vdW-DF3-opt2 gives Ge₂As₂Te₅ (P-3m1, No. 164) a mean atomic volume of 27.9 Å^3/atom.
DFT-r2SCAN predicts that SrFe₂Si₂ (I4/mmm, No. 139) has a max. atomic moment of 2.46 μ_B, a saturation magnetization of 0.00 T, an abs(P(EF)) of 0.00 % and an energy by which FM order is favored over the best competing order of -45.3 meV per magnetic atom.
r2SCAN+U predicts that Ba2SrY2Cu2PtO10 (C2/m) has an E_form of -2.51 eV atom⁻¹.
DFT-r2SCAN predicts that a (201) slab of CoZn (P4/mmm, No. 123) has an E_surf of 1.67 J m⁻².